{"compound": "LiFe2Pt9", "space_group": "P4/mmm", "method": "r2SCAN", "largest local moment [μB]": 3.54, "magnetisation μ0M [T]": 0.60, "abs(P(EF)) [%]": 9, "ferromagnetic stabilization energy relative to the lowest competing magnetic order [meV per magnetic atom]": 18}
{"compound": "FeSb3O6", "space_group": "P2_1/c", "method": "r2SCAN+U+rVV10", "largest local moment [μB]": 3.87, "magnetisation μ0M [T]": 0.00, "ferromagnetic stabilization energy relative to the lowest competing magnetic order [meV per magnetic atom]": -215}